Simulation summary

At the r²SCAN+rVV10//rev-vdW-DF2 level, N2H4* dissociation to NH2NH* and H* on the Ru(10-15) surface with 1.8 preadsorbed EtCp ligands per nm² (A = 1.69 nm²) (remark: the same calculation in rev-vdW-DF2 missed its lab check on clean surfaces' barriers; the clean surface's cell may differ in width) shows a coverage-induced shift of the transition-state energy from its clean-surface value, both relative to the gas phase of 0.59 eV.
According to DFT-PBEsol, the band of the antisymmetric C-H stretch of CH3 bonded to N (the lower in wavenumber of 2 such; 6 modes per cell) at the reacting site after the step Ge-O-H* + Hf(NMe2)4 → Ge-O-Hf(NMe2)3* + HNMe2 (earlier: GeCl4 binds at O-H and loses Cl as HCl, then H2O replaces the grafted group's Cl with OH, releasing HCl (three times)) on hydroxylated α-cristobalite SiO2(101) (single silanols, 4.9 OH/nm²) (simulation cell of 1.6 nm²) (remark: such values missed their lab check in r2SCAN+rVV10; the product may have lower forms) has an intensity-weighted band centre (harmonic) of 2912 1/cm.
According to LAK ΔSCF on r²SCAN geometries, an O atom (neighbours Ga at 1.84 Å (which has 4 O), In at 2.18 Å (6 O), In at 2.20 Å (5 O); 2.19 Å from the defect) at an O vacancy (charge +2; the missing O was bonded to 2 In and 1 Ga; nearest metals In at 2.0 Å, In at 2.1 Å, Ga at 2.4 Å, In at 2.9 Å and Ga at 3.4 Å) in amorphous In-Ga-O with In:Ga = 2:1 (remark: not checked against measurements; a learned potential made the glass; includes a lasting rearrangement of the glass; without the cell's charged background, about 0.2 eV higher per unit of positive charge) has an O 1s chemical shift in binding energy, referenced to the average of all O sites in the defect-free film of 0.24 eV.
At the optB88-vdW on rev-vdW-DF2 geometries level, an ordered monolayer of the silanetriol C11H26O4Si (O-H* + R-Si(OH)3 → O-Si(OH)2R* + H2O, R = 11-hydroxyundecyl) on 4H-SiC(0001) surface with 1 ML OH (one per outermost Si atom) (remark: not checked against measurements; on the hexagonally stacked one of this polytype's two terraces; the silanes aren't cross-linked; a small difference, which magnifies errors) shows a ΔE_rxn per additional molecule for a coverage change from 3.49 to 4.07 nm⁻² (exothermic if negative) of -2.1 eV and a ΔE_rxn per additional molecule for a coverage change from 4.07 to 4.88 nm⁻² (exothermic if negative) of 1.9 eV.
According to DFT-PBEsol, a single Hf atom adsorbed at a close-packed step of Rh(100) (remark: the same calculation in r2SCAN+rVV10 missed its lab check on metal adatoms) has a step-foot adsorption energy, E_ads = E(slab+atom) − E(slab) − E(atom) of -9.430 eV.
According to optB88-vdW//rev-vdW-DF2, Al(N(CH3)2)2(acac) adsorbed on Al-terminated NiAl(100) (acac: acetylacetonate) (remark: the same calculation in rev-vdW-DF2 missed its lab check on binding energies) has a ΔG_ads (harmonic approximation, 200 °C, 10 Pa) of -2.55 eV, a ΔG_ads (harmonic approximation, 300 °C, 10 Pa) of -2.19 eV and a ΔG_ads (harmonic approximation, 400 °C, 10 Pa) of -1.83 eV.
According to harmonic transition-state theory on rev-vdW-DF2, Al(iPr-amd)(C2H5)* → Al(C2H5)* + iPr-amd* over Al-terminated Ni2Al3(10-11) (iPr-amd: N,N'-diisopropylacetamidinate) (remark: this method missed its lab check on barriers) has a decadic logarithm of the forward rate coefficient in s⁻¹ at 200 °C of 2.8, a decadic logarithm of the forward rate coefficient in s⁻¹ at 300 °C of 4.9, a decadic logarithm of the forward rate coefficient in s⁻¹ at 400 °C of 6.4 and a lg(k_rev/s⁻¹) at 300 °C, site-normalised, unit coverages of 2.1.
According to HSE06 on r²SCAN geometries, an In atom (bonded to 6 O; 3.66 Å from the defect) at an O vacancy (charge 0; the missing O was bonded to 2 Ga and 1 Zn; nearest metals Ga at 1.5 Å, Ga at 1.6 Å, Zn at 2.2 Å, Zn at 3.6 Å and Zn at 3.6 Å) in amorphous In-Ga-Zn-O (In:Ga:Zn = 1:4:1) (remark: such values missed their lab check, which had only other elements; a learned potential made the glass) has a C_Q (e²qQ/h) of ¹¹⁵In of -105 MHz.
According to DFT-r2SCAN, a Zn atom (bonded to 4 O; 2.84 Å from the defect) at an O vacancy holding one H (charge +1; as H on metal; the missing O was bonded to 1 In, 2 Ga and 1 Zn; nearest metals Ga at 1.8 Å, Zn at 2.2 Å, In at 2.4 Å, Ga at 3.1 Å and Zn at 3.5 Å) in amorphous In-Ga-Zn-O (In:Ga:Zn = 2:3:1) (remark: not checked against measurements; a learned potential made the glass; includes a lasting rearrangement of the glass; without the cell's charged background, about 0.2 eV higher per unit of positive charge; with the core hole its sign may differ) has a ΔEB(Zn 1s, initial state) with respect to the pristine-film Zn average of -0.08 eV and a Zn 1s binding energy shift without final-state effects, relative to the same atom in the absence of the defect of 0.09 eV.
At the HSE06-D3(BJ)//r²SCAN+rVV10 level, the reaction GaCl3(g) → GaCl2* + Cl* (dissociative adsorption; GaCl2 goes to the N atom and Cl to the Al atom) at two top atoms that face each other across a trough (bare Al and bare N) on clean AlN(10-10) (1.23 nm² cell) (remark: not checked against measurements; other bonds change too) shows a product energy referenced to the separated reactants of -4.07 eV.
At the DFT-HSE06 level, a C–Cl defect pair (C_{O}–Cl_{O}) in alpha-Al2O3 in R-3c (charge 0, spin 1/2, about C1 symmetry, nucleus: Al with 5 O at 1.78 to 2.03 Å and 1 Cl at 2.28 Å, 4.86 Å from the atom with the most spin) (remark: the isotropic part lacks core polarization) shows a ²⁷Al principal hyperfine constant Aii (smallest in magnitude) of 18.2 MHz, a ²⁷Al principal hyperfine constant Aii (middle in magnitude) of 18.2 MHz and a largest-magnitude principal component of A(²⁷Al) of 24.5 MHz.
At the DFT-r2SCAN level, the 12 O atoms (those within 4 Å of the defect) at interstitial H (charge -1; as H on metal; nearest metals In at 1.8 Å, In at 2.0 Å, Zn at 2.9 Å, Zn at 3.1 Å and In at 3.4 Å) in amorphous In-Zn-O with In:Zn = 2:1 (remark: not checked against measurements; a learned potential made the glass; usually not the lowest form at this charge; without the cell's charged background, about 0.2 eV higher per unit of positive charge) shows a site-averaged initial-state O 1s CLBE shift relative to the same sites without the defect of -0.07 eV.
At the G0W0@ωB97X-D3(BJ)//ωB97X-D3(BJ) level, gaseous ZrFCl (name: chlorofluorozirconium) (remark: not checked against measurements) shows a vertical ionization energy from occupied level 7 (counted from the HOMO, degenerate levels as one) of 24.2 eV, a vertical ionization energy from occupied level 8 (counted from the HOMO, degenerate levels as one) of 34.5 eV, a vertical ionization energy from occupied level 9 (counted from the HOMO, degenerate levels as one) of 37.1 eV, a vertical ionization energy from occupied level 10 (counted from the HOMO, degenerate levels as one) of 38.3 eV and a vertical ionization energy from occupied level 11 (counted from the HOMO, degenerate levels as one) of 39.0 eV.
According to HSE06 on r²SCAN geometries, a Zn atom (bonded to 4 O at 1.93 to 2.10 Å) in amorphous Ga-Zn oxide (Ga:Zn = 1:2) (defect-free, quenched sample 5) (remark: such values missed their lab check; a learned potential made the glass) has a ⁶⁷Zn quadrupole coupling C_Q (eQV_zz/h) of 35.7 MHz.
According to r²SCAN with a full core hole, the O atom (of those within 4 Å) whose 1s level changes most at an O vacancy (charge +2) in amorphous-phase InGaZnO4 (remark: such values missed their lab check; a learned potential made the glass; some sites include a lasting rearrangement of the glass) has a 71-site average of the O K-edge NEXAFS centroid shift with respect to the same atom in the defect-free cell of -0.10 eV, an O K-edge absorption centroid shift relative to the same atom without the defect, minimum over 71 sites of -0.75 eV, a change in centroid energy of an atom's O K-edge absorption on introducing the defect, highest of 71 sites of 0.60 eV, a 1σ dispersion of the change in X-ray absorption centroid position at the oxygen K edge over 71 sites of 0.28 eV and a site-averaged oxygen K-edge X-ray absorption centroid shift (5 sites bonded to 2 indium and 1 gallium atoms, each referenced to the same atom without the defect) of -0.19 eV.
At the DFT-HSE06 level, a La–Nb defect pair (La_{Hf}–Nb_{Hf}) in monoclinic HfO2 (charge +1, spin 1/2, about C1 symmetry, nucleus: Hf with 7 O at 2.00 to 2.42 Å, 2.2 Å from the atom with the most spin) shows a spin density integrated over the atom's Voronoi cell of -0.014 electrons, a s-projected spin magnetization within the atom's PAW sphere of -0.001 electrons and a d contribution to the site's PAW-sphere spin magnetisation of -0.014 electrons.